Simulation summary

At the DFT-r2SCAN level, a neutral Mo vacancy in MoRh2Co (space group I4/mmm) (32-atom cell) shows an average outward displacement of the defect's nearest neighbors of -0.005 Å and a maximum atomic displacement in the host lattice of 0.027 Å.
At the DFT-r2SCAN level, a neutral As vacancy (site 1 of 2) in La8As4PSe3 (space group R-3m) (32-atom cell) shows an average outward displacement of the defect's nearest neighbors of 0.064 Å and a maximum atomic displacement in the host lattice of 0.064 Å.
At the DFT-r2SCAN level, neutral magnesium on the platinum site in Hf1 Mg1 Pt2 Sb2 (space group No. 43) (24-atom supercell) shows an average outward displacement of the defect's nearest neighbors of 0.087 Å and a maximum atomic displacement in the host lattice of 0.302 Å.
According to DFT-r2SCAN, a neutral Ge vacancy (site 2 of 4) in Sn5Ge7 (space group P2) (24-atom cell) has an average outward displacement of the defect's nearest neighbors of -0.524 Å and a maximum atomic displacement in the host lattice of 2.268 Å.
According to r²SCAN+D3(BJ), neutral zirconium on the titanium site in ordered Zr0.5Ti0.5Te2 (space group No. 10) (24-atom supercell) has an average outward displacement of the defect's nearest neighbors of 0.093 Å and a maximum atomic displacement in the host lattice of 0.096 Å.
According to DFT-r2SCAN, a neutral Al vacancy (site 2 of 2) in Ir5GaAl4 (space group P4/mmm) (40-atom cell) has an average outward displacement of the defect's nearest neighbors of -0.016 Å and a maximum atomic displacement in the host lattice of 0.116 Å.
According to DFT-r2SCAN, neutral niobium on the tungsten site (next to 2 Nb, 2 Ta and 4 W) in ordered Ta0.6Nb0.4W (space group No. 10) (40-atom supercell) has an average outward displacement of the defect's nearest neighbors of 0.023 Å and a maximum atomic displacement in the host lattice of 0.030 Å.
At the DFT-r2SCAN level, a neutral Rh vacancy in SrRhIrGe2 (space group I-4m2) (25-atom cell) shows an average outward displacement of the defect's nearest neighbors of -0.228 Å and a maximum atomic displacement in the host lattice of 0.251 Å.
According to DFT-r2SCAN, a neutral phosphorus monovacancy (site 1 of 2) in ordered InP0.4Sb0.6 (space group No. 8) (40-atom supercell) has an average outward displacement of the defect's nearest neighbors of -0.304 Å and a maximum atomic displacement in the host lattice of 1.138 Å.
At the DFT-r2SCAN level, a neutral calcium monovacancy in Ca1 Cu4 In1 (space group No. 216) (24-atom supercell) shows an average outward displacement of the defect's nearest neighbors of -0.095 Å and a maximum atomic displacement in the host lattice of 0.367 Å.
At the DFT-r2SCAN level, a neutral S vacancy (2-fold site) in GaAlS2Se (space group Cm) (30-atom cell) shows an average outward displacement of the defect's nearest neighbors of -0.331 Å and a maximum atomic displacement in the host lattice of 0.529 Å.
According to DFT-r2SCAN, a neutral lanthanum monovacancy (14-fold site) in Co2 La9 Sn3 (space group No. 164) (28-atom supercell) has an average outward displacement of the defect's nearest neighbors of 0.019 Å and a maximum atomic displacement in the host lattice of 0.492 Å.
According to DFT-r2SCAN, a neutral bismuth monovacancy (site 2 of 2) in Bi2 K1 Na2 Rb3 (space group No. 156) (32-atom supercell) has an average outward displacement of the defect's nearest neighbors of 0.181 Å and a maximum atomic displacement in the host lattice of 0.183 Å.
According to DFT-r2SCAN, a neutral platinum monovacancy in Mg1 Pt2 Zr2 (space group No. 127) (30-atom supercell) has an average outward displacement of the defect's nearest neighbors of -0.048 Å and a maximum atomic displacement in the host lattice of 0.156 Å.
At the DFT-r2SCAN level, a neutral Ni-on-Zr antisite in Zr3Ni4Si2 (space group P31m) (27-atom cell) shows an average outward displacement of the defect's nearest neighbors of -0.053 Å and a maximum atomic displacement in the host lattice of 0.363 Å.
At the DFT-r2SCAN level, a neutral Zn vacancy (site 5 of 7) in MgZn7S5Se3 (space group Cm) (32-atom cell) shows an average outward displacement of the defect's nearest neighbors of -0.002 Å and a maximum atomic displacement in the host lattice of 0.101 Å.
According to DFT-PBEsol, neutral mercury on the sulfur site in Cd2 Hg1 S1 Te2 (space group No. 119) (30-atom supercell) has an average outward displacement of the defect's nearest neighbors of 0.228 Å and a maximum atomic displacement in the host lattice of 0.329 Å.
At the DFT-r2SCAN level, a neutral Sn-on-Cu antisite (next to 8 Pd and 4 Sn) in Pd4Cu3Sn2 (space group C2/m) (36-atom cell) shows an average outward displacement of the defect's nearest neighbors of 0.053 Å and a maximum atomic displacement in the host lattice of 0.165 Å.
According to DFT-r2SCAN, a neutral copper monovacancy in Al3 Cu2 Ni1 Sc1 Y2 (space group No. 38) (36-atom supercell) has an average outward displacement of the defect's nearest neighbors of 0.013 Å and a maximum atomic displacement in the host lattice of 0.160 Å.
According to DFT-r2SCAN, a neutral lead monovacancy (next to 6 Se) in Pb3 Se2 Te1 (space group No. 164) (24-atom supercell) has an average outward displacement of the defect's nearest neighbors of 0.119 Å and a maximum atomic displacement in the host lattice of 0.120 Å.
According to DFT-r2SCAN, a neutral arsenic monovacancy (site 1 of 7) in Al5 As7 In3 P1 (space group No. 160) (48-atom supercell) has an average outward displacement of the defect's nearest neighbors of -0.207 Å and a maximum atomic displacement in the host lattice of 0.454 Å.
According to DFT-r2SCAN, a neutral calcium monovacancy (next to 2 Ag, 6 Ca and 6 Pd) in Ag1 Ca6 Pd5 (space group No. 65) (36-atom supercell) has an average outward displacement of the defect's nearest neighbors of -0.316 Å and a maximum atomic displacement in the host lattice of 2.943 Å.
According to DFT-r2SCAN, a neutral palladium monovacancy (next to 4 Mg, 6 Pd and 4 Sc) in Mg2 Pd3 Sc1 (space group No. 123) (24-atom supercell) has an average outward displacement of the defect's nearest neighbors of -0.007 Å and a maximum atomic displacement in the host lattice of 0.084 Å.
According to DFT-r2SCAN, a neutral scandium monovacancy in O1 Sc3 (space group No. 193) (24-atom supercell) has an average outward displacement of the defect's nearest neighbors of 0.167 Å and a maximum atomic displacement in the host lattice of 0.171 Å.